Computed values

According to SCAN, Au2Ag3 in #10 (remark: doubtful: it includes the strain energy of another functional's geometry) has an E_form of -0.07 eV atom⁻¹.
According to M11-L, L12 Pt3Ag in #221 (+0.75% uniaxial strain parallel to [111]) (remark: doubtful: the k-mesh, or the interpolation on it, may be too coarse) has an average DOS within approximately ±0.2 eV of the Fermi level of 0.816 states/eV per atom.